Computed values

Crystal; Space group; System; Functional; Result; measured
Li4HgAs2Se8; P-4; -; r2SCAN meta-GGA; "crystal density 4.48 g/cm³; energy relative to competing phases 34 meV atom⁻¹; cohesion energy 2.81 eV atom⁻¹"; -
tetragonal potassium azide; -; -; r2SCAN+rVV10; "crystal density 2.13 g/cm³; cohesion energy 4.07 eV atom⁻¹"; density = 2.04 g/cm³ (293 K)
neptunium hafnium carbide (NpHfC2); Fm-3m; -; r2SCAN+rVV10; "crystal density 14.63 g/cm³; energy relative to competing phases 863 meV atom⁻¹; cohesion energy 6.57 eV atom⁻¹; DOS at the Fermi level 0.54 per eV per atom"; -
LiMn2AlTe4; I-42m; -; r2SCAN+rVV10; "crystal density 4.69 g/cm³; energy relative to competing phases 87 meV atom⁻¹; cohesion energy 3.40 eV atom⁻¹"; -
cadmium iron sulfide (CdFeS2); I-42d; -; r2SCAN+rVV10; "crystal density 4.40 g/cm³; energy relative to competing phases 57 meV atom⁻¹; cohesion energy 3.70 eV atom⁻¹"; -
protactinium tetrachloride; I4_1/amd; -; r2SCAN meta-GGA; "crystal density 4.58 g/cm³; energy relative to competing phases -111 meV atom⁻¹; cohesion energy 4.56 eV atom⁻¹"; density = 4.72 g/cm³ (tetragonal)
barium zincate; I-42d; -; r2SCAN meta-GGA; "crystal density 6.18 g/cm³; energy relative to competing phases 91 meV atom⁻¹"; -
lead bismuth telluride (Pb2BiTe4); R-3m; -; r2SCAN+rVV10; "crystal density 7.62 g/cm³; energy relative to competing phases 51 meV atom⁻¹; cohesion energy 3.01 eV atom⁻¹"; -
Hf2Si2PSe; P4/nmm; -; r2SCAN meta-GGA; "crystal density 8.04 g/cm³; energy relative to competing phases 64 meV atom⁻¹; cohesion energy 5.63 eV atom⁻¹; DOS at the Fermi level 0.23 per eV per atom"; -
Pt2InSbS2; P21; -; r2SCAN meta-GGA; "crystal density 9.78 g/cm³; cohesion energy 4.27 eV atom⁻¹"; -
LuPO4; P6422; -; DFT (PBE); "crystal density 5.32 g/cm³; energy relative to competing phases 45 meV atom⁻¹; cohesion energy 6.27 eV atom⁻¹"; LuPO4 (I41/amd): density = 6.53 g/cm³
Fe4V3O12; P1; -; r2SCAN+U; crystal density 4.74 g/cm³; -
sodium platinum lead antimonide (NaPt2PbSb); P4/nmm; -; r2SCAN meta-GGA; "crystal density 10.42 g/cm³; cohesion energy 3.93 eV atom⁻¹; DOS at the Fermi level 0.46 per eV per atom"; -
MgCd2MnTe4; Pmn21; -; r2SCAN+rVV10; "crystal density 5.05 g/cm³; energy relative to competing phases 11 meV atom⁻¹; cohesion energy 2.89 eV atom⁻¹"; -
tantalum copper silicide (TaCuSi); Pnma; NSP calculation; r2SCAN meta-GGA; "crystal density 10.96 g/cm³; cohesion energy 5.93 eV atom⁻¹; DOS at the Fermi level 0.092 per eV per atom"; -
gallium niobate; I4_1md; -; r2SCAN meta-GGA; "crystal density 5.77 g/cm³; energy relative to competing phases 52 meV atom⁻¹; cohesion energy 5.95 eV atom⁻¹"; -